With GGA-PBEsol, we obtain for LiBaCa3B3N6 in R-3m a mh* (harmonic average over directions) of 0.797 m0.
With r2SCAN+D3(BJ), we obtain for AlSnO₃ in P-31m, No. 162 a mh* (harmonic average over directions) of 0.548 m0.
With r2SCAN+rVV10+SOC, we obtain for C₁₀H₁₀F₆BrN₂P in C2/m, No. 12 (remark: doubtful) a mh* (harmonic average over directions) of 2.396 m0.
Calculations on CaOF in C2/m, No. 12 (biaxially strained by +3.6% in the (001) plane, cell otherwise fixed) with GGA-PBEsol (remark: doubtful) yield a mh* (harmonic average over directions) of 6.907 m0.
With mBJ, we obtain for SrSnO₃ (strontium tin oxide) in Imma, No. 74 ((100) in-plane biaxial strain of -2%) a mh* (harmonic average over directions) of 1.832 m0.
With SCAN, we obtain for Ba2SrPbTe4 in P2/m a mh* (harmonic average over directions) of 0.637 m0.
With r²SCAN, we obtain for LaYAl₂O₆ in Pmma, No. 51 (Pmma ordering, 67% unlike pairs) (remark: doubtful) a mh* (harmonic average over directions) of 1.303 m0.
With r2SCAN+rVV10, we obtain for monoclinic benzene (C6H6) in P21/c (remark: doubtful) a mh* (harmonic average over directions) of 4.016 m0.
With WC, we obtain for LiCd₂GaSe₄ in I-42m, No. 121 a mh* (harmonic average over directions) of 0.311 m0.
Calculations on Al₃B₄N₇ in R3m, No. 160 ([11-20] axis strained by +1%, remaining dimensions unchanged) with r²SCAN yield a mh* (harmonic average over directions) of 0.855 m0, a strain energy per atom of 1.027 meV/atom and a uniaxial normal stress (compression negative) of 4.692 GPa.
Calculations on LaLiCdAs₂ in P3m1, No. 156 ((0001) in-plane biaxial strain of -0.75%) with mTASK yield a mh* (harmonic average over directions) of 0.281 m0.
With r²SCAN, we obtain for palmierite-type strontium orthovanadate (biaxially strained by +2% in the (10-10) plane, cell otherwise fixed) (remark: doubtful) a mh* (harmonic average over directions) of 2.179 m0.